Task: estimate the r2SCAN+D3(BJ) result for Ga4Se3S [P63mc].
Answer: cell volume per atom 24 A^3/atom

Task: estimate the DFT-PBEsol result for InBiSe4 [P2/c].
Answer: density of electronic states g(E) within roughly 0.4 eV on either side of the Fermi level 0.143 states/eV per atom